Computed values

thermal atomic layer deposition of Ru on Ru(0001) from RuH2(PF3)4 and CH3OH, with RuH2(PF3)4 dosed first (doses: 10 Pa for 2 s then 100 Pa for 10 s, with 5 s purges) was studied in a mean-field microkinetic model on optB88-vdW//rev-vdW-DF2 (worse than guessing on published processes) (remark: this model missed its lab check; unlimited, CVD-like growth from an endless supply of gas, with solid C favoured; not yet steady), where its net number of Ru atoms deposited per unit area per cycle at 200 °C equals 0.27 atoms/nm².

Within a mean-field microkinetic model on r2SCAN+rVV10//rev-vdW-DF2 (worse than guessing on published processes), the Ru3(CO)12/Si3H8 thermal ALD process for RuSi on Ru/Si-terminated RuSi(110) (CsCl structure) (doses: 10 Pa for 2 s then 100 Pa for 10 s, with 5 s purges) (remark: this model missed its lab check; growth from the precursor alone may be false; the model has no sink for the precursor's carbon, so any that stays limits growth; no growth of RuSi, with solid SiC favoured; that may be false, as this functional puts deposition too far uphill) is found to have a net number of Ru atoms deposited per unit area per cycle at 100 °C of 0.11 atoms/nm² and a net number of Si atoms deposited per unit area per cycle at 100 °C of 0.17 atoms/nm².